Simulation summary

PBEsol gives rock-salt CaO with 8 Sr for Ca in 16 formula units (one quasi-random cell, stress-free, space group P1, pseudocubic axes a ≤ b ≤ c) (remark: not checked against measurements) a lattice constant a of 4.954 Å, a b of 4.955 Å, a unit-cell edge length c of 4.955 Å, a volume per formula unit of 30.41 Å^3 and a maximum deviation from 90° of the angles between lattice vectors of 0.1 degrees.

LDA gives cubic rocksalt (B1) AlN with strontium and hafnium substituting 12.5% and 12.5% of the cations, respectively (stress-free, one quasi-random Al36Sr6Hf6N48 cell) (remark: not checked against measurements) an a of 4.299 Å.